DFT results

[r2SCAN+rVV10] free-standing Hf0.5Zr0.5O2 slab (parent phase: monoclinic P21/c, orientation: (-111), cation layers: 6), Hf and Zr in alternate planes, with 2 H2O taken up on each face, doped with 2 Y for Hf and 1 O vacancy per 44 Å² cell, dopants in the second cation layer at the face with the higher vacuum level before doping (remark: not checked against measurements): avg. effective CN of Y = 6.9, average Y bond length = 2.308 Å, mean net atomic charge of Y from Bader analysis = 2.25 e, Y–Y NN distance = 3.67 Å, smallest separation between yttrium and a vacant oxygen site = 3.48 Å, mean per-bond change in bond vector at large distances from the dopants = 0.07 Å
[r2SCAN+rVV10] a free-standing (-111) film of 6 cation layers cut from monoclinic (P21/c) HfO2, bare, doped with 2 Y for Hf and 1 O vacancy per 44 Å² cell, dopants in the second cation layer (remark: not checked against measurements; includes a move of the O vacancy to the surface): avg. effective CN of Y = 6.6, average Y bond length = 2.264 Å, mean net atomic charge of Y from Bader analysis = 2.23 e, Y–Y NN distance = 3.36 Å, smallest separation between yttrium and a vacant oxygen site = 4.67 Å, mean per-bond change in bond vector at large distances from the dopants = 0.06 Å